Crystal & System & Theory & Nearest-neighbour Ta–O distance, charge state -1 [Å] \\
\hline
cubic scandium oxide & tantalum interstitial defect ($\mathrm{Ta_{i}}$) & DD-RSH-CAM & 2.22 \\